First-principles data

Calculations on CH₃SI (space group P2₁, monoclinic) with r2SCAN+D4 yield a ρ_calc of 2.71 g/cc and an energy above the convex hull of competing phases of 85 meV/atom.

With LAK, we obtain for magnesium tetraphosphide (space group P4₁2₁2, tetragonal) a net magnetization of 0.00 Bohr magnetons per atom.

Calculations on the cerium iridium boride Ce₂Ir₆B₃ (space group P6̄m2, hexagonal) with PBE yield a maximum on-site magnetic moment of 0.55 μB, a volume magnetization μ0M of 0.09 T, an absolute spin polarisation at the Fermi level of 31 % and an energy change from FM to the most stable non-FM ordering of 10 meV per magnetic atom.

With r2SCAN+U, we obtain for the barium cobalt tantalum oxide Ba₂CoTaO₆ (space group R3m, rhombohedral) a V/N of 13.5 A^3/atom.

Calculations on SrAuTeF (space group P4/nmm, tetragonal) with r2SCAN yield a ρ_calc of 8.01 g/cc, an energy above the convex hull of competing phases of 103 meV/atom and a cohesive energy Ec of 4.12 eV/atom.

With r2SCAN, we obtain for the cesium potassium cadmium phosphide Cs₂K₃Cd₅P₅ (space group Amm2, orthorhombic) an E_form of -0.45 eV/atom.

Calculations on lithium orthotantalate (space group P2/c, monoclinic) (no spin) with r2SCAN yield a modulus of rigidity of 62 GPa and a modulus of elasticity in tension of 154 GPa.

Calculations on L12 La3In (space group Pm-3m) (no spin) with r2SCAN yield a modulus of rigidity of 17 GPa and a modulus of elasticity in tension of 45 GPa.

With r2SCAN, we obtain for the Ca-Co-Zn compound CaCo₂Zn₃ (space group P6/mmm, hexagonal) a ρ_calc of 6.11 g/cc, an energy above the convex hull of competing phases of 131 meV/atom, a cohesive energy Ec of 2.72 eV/atom and a DOS at the Fermi level of 0.35 per eV per atom.

Calculations on K3CoO4 (space group Pnma) with r2SCAN+U yield a maximum on-site magnetic moment of 2.34 μB, a volume magnetization μ0M of 0.00 T and an energy change from FM to the most stable non-FM ordering of -3 meV per magnetic atom.

With r2SCAN, we obtain for the sodium neodymium sulfide NaNdS₂ (space group R3̄m, rhombohedral) (remark: 4f moments left out) a net magnetization of 0.00 Bohr magnetons per atom.

With vdW-DF-cx, we obtain for the potassium calcium bismuth iodide KCaBiI₆ (space group P312, trigonal) an E_form of -1.00 eV/atom.

Calculations on RbBS₃ (space group P2₁/c, monoclinic) with HSE06 yield a computed smallest direct gap of 3.57 eV.

With PBE, we obtain for Hf3Pt15Sn2 (space group P4/mmm) a ρ_calc of 18.54 g/cc, an energy above the convex hull of competing phases of -8 meV/atom, a cohesive energy Ec of 6.23 eV/atom and a DOS at the Fermi level of 0.19 per eV per atom.

With r2SCAN+rVV10, we obtain for Cs2NaBiCl6 (space group Fm-3m) a net magnetization of 0.00 Bohr magnetons per atom.

Calculations on Tl₈Sb₃S₉ (space group Cm, monoclinic) with r2SCAN+rVV10 yield a ρ_calc of 6.74 g/cc, an energy above the convex hull of competing phases of 60 meV/atom, a cohesive energy Ec of 3.10 eV/atom and a DOS at the Fermi level of 0.57 per eV per atom.

Calculations on the thorium tantalum oxide Th₂Ta₆O₁₉ (space group P6₃/mcm, hexagonal) with r2SCAN yield an E_form of -3.32 eV/atom.

With r2SCAN, we obtain for the Zr-Be-Zn compound Zr₃Be₅Zn (space group P6̄2m, hexagonal) an E_form of -0.21 eV/atom.

Calculations on the sodium rhodium sulfide NaRhS₂ (space group R3̄m, rhombohedral) with r2SCANh yield a net magnetization of 0.00 Bohr magnetons per atom.

Calculations on LiCo(CO₃)₂ (space group P3̄1c, trigonal) with r2SCAN yield a ρ_calc of 3.55 g/cc, an energy above the convex hull of competing phases of 15 meV/atom and a cohesive energy Ec of 5.41 eV/atom.

With r2SCAN, we obtain for Mo₄CrGeB₂ (space group I4/mcm, tetragonal) (no spin) a computed band gap of 0.00 eV.

With PBE, we obtain for the Ti-V-Al compound TiV₂Al (space group Fm3̄m, cubic) a V/N of 15.2 A^3/atom.

Calculations on the cesium cobalt iron oxide Cs₃CoFeO₅ (space group R3m, rhombohedral) with r2SCAN+rVV10 yield a ρ_calc of 4.88 g/cc, an energy above the convex hull of competing phases of 54 meV/atom and a cohesive energy Ec of 4.24 eV/atom.

Calculations on Li2FeCrO4 (space group I-4m2) with r2SCAN+U yield a modulus of rigidity of 106 GPa and a modulus of elasticity in tension of 256 GPa.

With r2SCAN, we obtain for Zn3NiS4 (space group Pm-3m) a modulus of rigidity of 60 GPa and a modulus of elasticity in tension of 150 GPa.

With G0W0 with the Bethe-Salpeter equation (from r2SCAN), we obtain for the cesium hafnium oxide Cs₂HfO₃ (space group Cmcm, orthorhombic) a computed optical gap E_opt from G_0W_0 plus the Bethe-Salpeter equation of 5.37 eV, a G0W0-BSE energy of the first direct exciton of 5.38 eV and a computed exciton binding energy Eb accounted for in the optical band gap of 0.88 eV.

Calculations on the lithium ruthenium oxide Li₃RuO₄ (space group I4̄3m, cubic) with r2SCAN yield a maximum on-site magnetic moment of 1.42 μB, a volume magnetization μ0M of 0.00 T and an energy change from FM to the most stable non-FM ordering of -16 meV per magnetic atom.

Calculations on the lithium manganese zinc phosphide Li₂MnZnP₂ (space group P4/nmm, tetragonal) with r2SCAN+rVV10 yield a ρ_calc of 3.38 g/cc, an energy above the convex hull of competing phases of 31 meV/atom and a cohesive energy Ec of 3.25 eV/atom.

Calculations on Fr₂SeBr₆ (space group Fm3̄m, cubic) with r2SCAN with spin-orbit coupling yield a spin-orbit split-off energy ΔSO (r2SCAN) of 0.250 eV, a r²SCAN spin-splitting energy ΔE at the VBM of 0.000 meV, a Rashba spin-orbit coupling strength at the top of the valence band in r2SCAN of 0.00 eV Å, a CBM spin splitting (r2SCAN) of 0.000 meV and an αR (CBM, r2SCAN) of 0.00 eV Å.

Calculations on As₃PO₂S₃ (space group P2₁/m, monoclinic) with r2SCAN+D4 yield a net magnetization of 0.00 Bohr magnetons per atom.

Calculations on the cesium lutetium zinc selenide CsLuZn₃Se₅ (space group R3m, rhombohedral) with r2SCAN yield a net magnetization of 0.00 Bohr magnetons per atom.

Calculations on KSi₃AsS₅ (space group P1, triclinic) with r2SCAN+rVV10 yield a net magnetization of 0.00 Bohr magnetons per atom.